First-principles data

Formula; Symmetry; Case; Functional; Remark; Result
Zn2Au3Sr2; Cmcm; -; Meep, on r2SCAN; -; "wire-grid extinction ratio at 365 nm 16.8 dB; wire-grid transmittance at 365 nm 61 %"
Mg3Ba2Si4; C2/m; -; Meep, on r2SCAN; -; "wire-grid extinction ratio at 365 nm 33.7 dB; wire-grid transmittance at 365 nm 65 %"
Sc4SiTe3; P2/c; -; Meep, on r2SCAN; -; "wire-grid extinction ratio at 365 nm 22.6 dB; wire-grid transmittance at 365 nm 67 %"
BeLiRbTe2; I-4m2; -; Meep, on r2SCAN+rVV10 with the gap of HSE06; -; "wire-grid extinction ratio at 365 nm 2.8 dB; wire-grid transmittance at 365 nm 92 %"
VTi2O4; C2/m; -; Meep, on r2SCAN+U with the gap of HSE06; -; "wire-grid extinction ratio at 365 nm 4.6 dB; wire-grid transmittance at 365 nm 78 %"
WTa3S8; Imm2; -; Meep, on r2SCAN+rVV10; -; "wire-grid extinction ratio at 365 nm 21.1 dB; wire-grid transmittance at 365 nm 70 %"
MnIrO4; I41md; -; Meep, on r2SCAN with the gap of HSE06; -; "wire-grid extinction ratio at 365 nm 21.2 dB; wire-grid transmittance at 365 nm 66 %"
Al4Zr3C6; R-3m; -; Meep, on r2SCAN; -; "wire-grid extinction ratio at 365 nm 18.2 dB; wire-grid transmittance at 365 nm 70 %"
Sc3SiTe2; R-3m; -; Meep, on r2SCAN; -; "wire-grid extinction ratio at 365 nm 22.3 dB; wire-grid transmittance at 365 nm 67 %"
YRh2; Fd-3m; -; Meep, on r2SCAN; -; "wire-grid extinction ratio at 365 nm 27.5 dB; wire-grid transmittance at 365 nm 69 %"
RuPb2CaO6; R-3; -; Meep, on r2SCAN; -; "wire-grid extinction ratio at 365 nm 7.1 dB; wire-grid transmittance at 365 nm 76 %"
Co2Si; Pnma; -; Meep, on r2SCAN; -; "wire-grid extinction ratio at 365 nm 22.7 dB; wire-grid transmittance at 365 nm 65 %"
Cu2SiTe3; Cc; -; Meep, on r2SCAN+rVV10 with the gap of HSE06; -; "wire-grid extinction ratio at 365 nm 26.1 dB; wire-grid transmittance at 365 nm 67 %"
VSiO3; C2/c; -; Meep, on r2SCAN with the gap of HSE06; -; "wire-grid extinction ratio at 365 nm 0.0 dB; wire-grid transmittance at 365 nm 96 %"
Sc3Te3Se; I4132; -; Meep, on r2SCAN; -; "wire-grid extinction ratio at 365 nm 21.0 dB; wire-grid transmittance at 365 nm 68 %"
Zr3ScN4; Pm-3m; -; Meep, on r2SCAN; -; "wire-grid extinction ratio at 365 nm 3.8 dB; wire-grid transmittance at 365 nm 75 %"
filled Re3B-type V3PN; -; -; Meep, on r2SCAN; -; "wire-grid extinction ratio at 365 nm 26.6 dB; wire-grid transmittance at 365 nm 66 %"
Pt2MnSe6; P-31m; -; Meep, on r2SCAN with the gap of HSE06; -; "wire-grid extinction ratio at 365 nm 27.4 dB; wire-grid transmittance at 365 nm 65 %"
NiTiSb; F-43m; gap: HSE06, wavelength: 365, period: 100, width: 30, height: 150; an index that was given by hand; with an index that was given by hand; "wire-grid extinction ratio at 365 nm 31.5 dB; wire-grid transmittance at 365 nm 67 %; film's refractive index n at 365 nm 2.39; film's extinction coefficient k at 365 nm 3.11"
HgTm2; I4/mmm; -; Meep, on r2SCAN; -; "wire-grid extinction ratio at 365 nm 25.8 dB; wire-grid transmittance at 365 nm 67 %"
Pm2Se5; Cmcm; -; Meep, on r2SCAN; -; "wire-grid extinction ratio at 365 nm 11.4 dB; wire-grid transmittance at 365 nm 75 %"
Ru4MnSr10O20; I4/mmm; -; Meep, on r2SCAN; -; "wire-grid extinction ratio at 365 nm 6.4 dB; wire-grid transmittance at 365 nm 81 %"
Ni37O40; I4/mmm; gap: HSE06, wavelength: 365, period: 100, width: 30, height: 150; Meep, on r2SCAN+U with the gap of HSE06; -; "wire-grid extinction ratio at 365 nm 5.6 dB; wire-grid transmittance at 365 nm 85 %"
Zr3SiO; Cmcm; -; Meep, on r2SCAN; -; "wire-grid extinction ratio at 365 nm 27.7 dB; wire-grid transmittance at 365 nm 65 %"
Hf4InN3; P63/mmc; -; Meep, on r2SCAN; -; "wire-grid extinction ratio at 365 nm 19.8 dB; wire-grid transmittance at 365 nm 63 %"
Sc2SbS; R-3m; -; Meep, on r2SCAN; -; "wire-grid extinction ratio at 365 nm 20.5 dB; wire-grid transmittance at 365 nm 65 %"
hexagonal FeGe; P6/mmm; -; Meep, on r2SCAN; -; "wire-grid extinction ratio at 365 nm 29.0 dB; wire-grid transmittance at 365 nm 65 %"
InHf; P4/mmm; -; Meep, on r2SCAN; -; "wire-grid extinction ratio at 365 nm 33.4 dB; wire-grid transmittance at 365 nm 65 %"
Zr2CuSb3; P-4m2; gap: HSE06, wavelength: 365, period: 100, width: 30, height: 150; an index that was given by hand; with an index that was given by hand; "wire-grid extinction ratio at 365 nm 34.9 dB; wire-grid transmittance at 365 nm 68 %; film's refractive index n at 365 nm 2.61; film's extinction coefficient k at 365 nm 3.44"
BaRh2Si2; P21/c; -; Meep, on r2SCAN; -; "wire-grid extinction ratio at 365 nm 19.6 dB; wire-grid transmittance at 365 nm 64 %"
pyrochlore V2Lu2O7; -; -; Meep, on r2SCAN+U with the gap of HSE06; -; "wire-grid extinction ratio at 365 nm 2.4 dB; wire-grid transmittance at 365 nm 91 %"
PtSrSb2; Cmcm; -; Meep, on r2SCAN+rVV10; -; "wire-grid extinction ratio at 365 nm 23.0 dB; wire-grid transmittance at 365 nm 65 %"